First-principles data

At the one-shot HSE06 on r2SCAN+rVV10 orbitals and geometries level, an unsupported 5-cation-layer ZrO2 (101) slab cleaved from the tetragonal P42/nmc phase (3.6 × 3.6 × 5.2 Å cell setting, surface peroxide formed by adding 1 O per face per 45 Å² cell) (remark: not checked against measurements; the k-mesh can miss a band edge) shows an Eea relative to the bulk conduction-band edge (mean of both sides) of 3.12 eV. According to HSE06 on r2SCAN+rVV10 geometries, a vacuum-separated HfO2 (100) slab containing 6 cation layers and constructed from the monoclinic structure (space group P21/c) (1 O replaced by NH on each surface per 27 Å² cell) (remark: not checked against measurements; sensitive to the arrangement of H; the k-mesh can miss a band edge) has an Eea relative to the bulk conduction-band edge (mean of both sides) of 1.38 eV. According to r2SCAN+rVV10, an isolated slab with 8 metal-atom layers built from bulk ferroelectric Pca21 Hf0.5Zr0.5O2 in the (011) orientation (spontaneous polarization along c, Hf/Zr/Hf/Zr plane sequence, top and bottom surfaces each with 3 HCl added per 37 Å²) (remark: not checked against measurements; it may have no barrier to the lower form; some molecules are loosely bound and turn easily; sensitive to the arrangement of H; only metastable; the k-mesh can miss a band edge) has a χ (bulk CBM, P⁺ surface) of 3.19 eV and an electron affinity from the bulk CBM at the negative polar surface of 5.39 eV. At the one-shot HSE06 on r2SCAN+rVV10 orbitals and geometries level, free-standing TiO2 in the rutile structure (P42/mnm, (100) slab, thickness = 6 cation layers) (2×2 slab model with a 54 Å² cross section, 5 H2O added to each of its two faces) (remark: not checked against measurements; some molecules are loosely bound and turn easily; sensitive to the arrangement of H; one-shot gaps come out too wide in this compound; the k-mesh can miss a band edge) shows a depth of the conduction band minimum below the vacuum level, averaged over both faces of 3.04 eV and a theoretical band-gap energy (counting any surface states) of 4.12 eV.